{"compound": "H-containing amorphous SiBCN (8 at.% H, simulated as Si28B24N54C8H10)", "system": "reaction B-N + HBr → B-Br + H-N of one molecule with one B-N bond, at one 1.43 Å bond picked as typical, with the attacked B bonded to 2 N and 1 C, and the leaving N to 2 B and 1 Si at angles of 107° and 120° to the bond, in the product", "method": "r2SCAN+rVV10", "remark": "the glass is a bond-switching model; other bonds change too; the attacked bond doesn't fully break", "internuclear distance r between the attacked boron and the leaving nitrogen [Å]": 1.64, "distance between the attacked B and the Br of the molecule [Å]": 2.21, "Br(molecule)–H(transferred) distance [Å]": 2.64, "distance d(N–H) between the leaving and transferred atoms [Å]": 1.02}